Calculated properties

According to DFT (PBEsol), La₂NiHfO₆ in R3̄, rhombohedral (remark: not the ground state) has a formation energy from the elements of -2.94 eV per atom. At the DFT (PBEsol) level, SrP in Fm3̄m, cubic shows a formation energy from the elements of -0.64 eV per atom.